DFT results

With r2SCAN+rVV10 shifted to the HSE06 gap, we obtain for C4H10DyN3O12 (P-1) a long-wavelength limit of the optical refractive index n_∞ of 1.61, a high-frequency dielectric constant ε_∞ of 2.60, an optical constant n at 589 nm of 1.63, a Δn (long-wavelength limit) of 0.145, a 589 nm birefringence of 0.155 and an Abbe no. of 52.